NaBa$_{4}$CuC$_{2}$O$_{10}$ (I$\bar{4}$2m) was studied in DD-RSH-CAM, where its calculated min. direct gap equals 5.732 eV.
Pb$_{3}$SnS$_{2}$Te$_{2}$ (P3m1) (at 6 GPa) was studied in PET-OMat-S (machine-learned potential), where its atomic volume equals 27.4 Å^3/atom.
Si$_{4}$GeSn$_{3}$ (Cm) (-3% uniaxial strain along [100]) was studied in PBEsol+SOC, where its electronic density of states near the Fermi level (within about 0.2 eV) equals 0.052 states/eV per atom.
CaCdAsH (P6$_{3}$mc) (+1% uniaxial strain along [11-20]) was studied in HSE06, where its calculated min. direct gap equals 1.859 eV, its total energy per atom referenced to zero strain equals 0.514 meV atom⁻¹ and its uniaxial normal stress (compression negative) equals 0.828 GPa.
RbYS2 (P63/mmc) was studied in HSE06 (remark: without LO-TO splitting), where its highest-frequency Γ mode without LO–TO splitting equals 315 1/cm.
Within PET-MAD-S 1.6+D3(BJ) (machine-learned potential), Cs$_{3}$La$_{2}$ScS$_{6}$ (Cm) is found to have a transverse sound velocity v$_{t}$ of the polycrystalline aggregate of 2.192 km/s and a Debye temperature Θ$_{D}$ from the average sound velocity of 234.8 K.
Within LDA, Mo2P3 (P-6m2) is found to have an electronic density of states near the Fermi level (within about 0.2 eV) of 0.233 states/eV per atom.
D019 Fe$_{3}$Ga (-0.8% uniaxial strain along [0001]) was studied in HSE06, where its calculated band gap E$_{g}$ equals 0.00 eV.
Within PBEsol, YSbO$_{2}$S (P3m1) is found to have a C13 of 79.77 GPa, a C33 of 195.6 GPa, a C44 of 68.01 GPa, a Hill-averaged Poisson ratio of 0.295, an aggregate compressional wave velocity V$_{P}$ of 5.761 km/s and a transverse sound velocity v$_{t}$ of the polycrystalline aggregate of 3.106 km/s.
Within LDA, TiSnS$_{3}$Se (Pm) is found to have a calculated band gap E$_{g}$ of 0.00 eV.
Within PET-OMat-S (machine-learned potential), Ga$_{5}$AlP$_{6}$ (C222) is found to have an atomic volume of 20.9 Å^3/atom.
Within r²SCAN, Li$_{2}$PtO$_{3}$ (lithium platinate) (C2/m) (+2.25% uniaxial strain along [100], other dimensions held) is found to have a static relative permittivity of 22.6.
Within SCAN+rVV10, HfPt$_{5}$ (Cmmm) is found to have an atomic volume of 15.2 Å^3/atom.
When unstrained MgWO4 (P2/c) is measured, the static permittivity is 18 (298 K, eps22 component, 5-500 kHz). wolframite-type MgWO4 (P2/c) (+1.6% biaxial strain in the (001) plane) was studied in r²SCAN, where its static relative permittivity equals 13.5.
Within r²SCAN, TiCuSi$_{2}$ (P4/nmm) is found to have a crystal density of 5.122 g/cm³, a ⟨d$_{NN}$⟩ of 2.484 angstrom, a unit-cell parameter a of 3.571 angstrom, a lattice parameter c of 8.522 angstrom and a mean Ti-site bond distance (CN = 12) of 2.727 angstrom.
Within HSE06, BaMgAlSn$_{2}$ (I$\bar{4}$m2) (+2.25% shear strain between [001] and [100]) (remark: without LO-TO splitting) is found to have a highest-frequency Γ mode without LO–TO splitting of 245 1/cm.
Ga$_{2}$S$_{2}$Te (Cc) (+1.5% uniaxial strain along [100]) was studied in r²SCAN, where its lowest optical-branch frequency at the BZ center (negative for an imaginary mode) equals 55.04 1/cm.
Ca$_{2}$AuO$_{2}$I (R$\bar{3}$m) was studied in PET-MAD-S 1.6 (machine-learned potential), where its atomic volume equals 21.5 Å^3/atom.
Within HSE06, Cu$_{2}$Ga$_{2}$SeS$_{3}$ (C2) (remark: doubtful: it includes the strain energy of another functional's geometry) is found to have an enthalpy of mixing ΔH$_{mix}$ from the I$\bar{4}$2d end members CuGaSe$_{2}$ and CuGaS$_{2}$ of 5.438 meV atom⁻¹.
Within HSE06+D3(BJ), 1T-TaS2 (P-3m1) (-1.2% biaxial strain in the (0001) plane) is found to have a calculated band gap E$_{g}$ of 0.00 eV.
Within PBEsol, Cs$_{3}$K$_{2}$AgSb$_{2}$ (R$\bar{3}$m) (remark: without LO-TO splitting) is found to have a highest-frequency Γ mode without LO–TO splitting of 183 1/cm.
Within SG4, KRbSr$_{2}$Bi$_{2}$ (P4mm) is found to have an atomic volume of 46.0 Å^3/atom.
EuMnSbF (Pmmn) (at 4.5 GPa) was studied in r²SCAN, where its lowest optical-branch frequency at the BZ center (negative for an imaginary mode) equals 74.78 1/cm.
RbSc$_{2}$Br$_{7}$ (Cmmm) was studied in MS0 (remark: doubtful), where its hole effective mass (harmonic mean over directions) equals 1.553 m0.